First-principles data

Calculations on the (121) surface of RbMoSbO6 (Ima2) with r²SCAN yield a surface energy per unit area of 0.9 J/m².
Calculations on the (0001) surface of Ag2Cd2P3S9 (R32) with r²SCAN yield a surface energy per unit area of 0.0 J/m².
With r²SCAN, we obtain for the Co₂Fe₇ (101̄6) surface (P3̄m1, trigonal) a surface energy per unit area of 2.8 J/m².
With r²SCAN, we obtain for the (0001) surface of Ca9Y2O12 (P-3m1) a surface energy per unit area of 1.5 J/m².
Calculations on the HfN₂SbTi₂ (0001) surface (P6₃/mmc, hexagonal) with r²SCAN yield a surface energy per unit area of 0.8 J/m².
With r²SCAN, we obtain for the N₃NaZr₂ (0001) surface (P6₃/mmc, hexagonal) a surface energy per unit area of 1.0 J/m².
Calculations on the (100) surface of Lu12Zr11PO41N (Cm) with r²SCAN yield a surface energy per unit area of 1.3 J/m².
Calculations on the (01-12) surface of BaZnO2 (P3121) with GGA-PBEsol yield a surface energy per unit area of 0.8 J/m².
Calculations on the (001) surface of Cs2C14Te3 (P1) with r2SCAN+rVV10 yield a surface energy per unit area of 0.1 J/m².
Calculations on the MgRaSi (001) surface (P4/nmm, tetragonal) with r²SCAN yield a surface energy per unit area of 0.2 J/m².
Calculations on the KPt₄Si₄ (001) surface (I422, tetragonal) with r²SCAN yield a surface energy per unit area of 0.6 J/m².
With r²SCAN, we obtain for the AcFO₃₁Rb₃₂Ti₇ (110) surface (P1, triclinic) a surface energy per unit area of 0.3 J/m².
With r2SCAN+rVV10, we obtain for the C₉CsGaTe₂ (010) surface (P2/m, monoclinic) a surface energy per unit area of 0.1 J/m².
With r²SCAN, we obtain for the NiPd (0001) surface (R3̄m, rhombohedral) a surface energy per unit area of 1.2 J/m².
Calculations on the CdHfO₃ (100) surface (Pnma, orthorhombic) with r²SCAN yield a surface energy per unit area of 1.4 J/m².
Calculations on the (0001) surface of B4As3S4 (P312) with r2SCAN+rVV10 yield a surface energy per unit area of 0.1 J/m².
With r²SCAN, we obtain for the (111) surface of Pd7B4 (C2/c) a surface energy per unit area of 1.5 J/m².
Calculations on the Ba₄Ca₄F₁₉H₅Sr₄ (114) surface (C2, monoclinic) with r²SCAN yield a surface energy per unit area of 0.6 J/m².
With r²SCAN, we obtain for the (110) surface of Mg4TiN4 (Cmcm) a surface energy per unit area of 1.4 J/m².
Calculations on the O₁₃Se₃Zn₄ (111) surface (F4̄3c, cubic) with r²SCAN (remark: may be polar) yield a surface energy per unit area of 0.5 J/m².
With r²SCAN, we obtain for the C₂TaW (101̄3) surface (P6₃/mmc, hexagonal) a surface energy per unit area of 2.0 J/m².
With r²SCAN, we obtain for the (101) surface of Ba2Si3O8 (P21) a surface energy per unit area of 1.0 J/m².
Calculations on the C₂Sn₂TaTi₂ (0001) surface (P3̄m1, trigonal) with r²SCAN yield a surface energy per unit area of 0.5 J/m².
Calculations on the (21-30) surface of AgPb4V3O12 (P63) with r²SCAN (remark: perhaps lowered by a distortion) yield a surface energy per unit area of 0.5 J/m².
With r²SCAN, we obtain for the Ba₂HfO₆Ti (210) surface (Fm3̄m, cubic) a surface energy per unit area of 1.3 J/m².
With r²SCAN, we obtain for the IrReSi₂ (100) surface (P2₁, monoclinic) a surface energy per unit area of 1.9 J/m².
With r2SCAN+rVV10, we obtain for the (20-1) surface of CuMg2InSe4 (Cm) a surface energy per unit area of 0.6 J/m².
With r2SCAN+rVV10, we obtain for the Se₅Te (111) surface (C2, monoclinic) a surface energy per unit area of 0.3 J/m².
With r2SCAN+rVV10, we obtain for the InScSe₃ (0001) surface (R3m, rhombohedral) a surface energy per unit area of 0.2 J/m².
With r²SCAN, we obtain for the Cu₃Ir₁₁Mg₂Ni₂Zn₂ (001) surface (Pmm2, orthorhombic) a surface energy per unit area of 2.0 J/m².
Calculations on the (100) surface of Ac3GeN (Pm-3m) with r²SCAN yield a surface energy per unit area of 0.5 J/m².
Calculations on the (010) surface of HfGeSi (Cmcm) with r²SCAN yield a surface energy per unit area of 1.3 J/m².